First-principles data

## tetragonal Heusler FeRh2Sb, (100) slab, 8.1 Å thick film
MACE-MPA-0 (machine-learned potential) results
surface energy γ: 1.46 J m-2

## SnBiSbTe4 [R3m], atomically thin sheet, 2 monolayers
HSE06 results
remark: doubtful
E_vac − E_VBM: 4.95 eV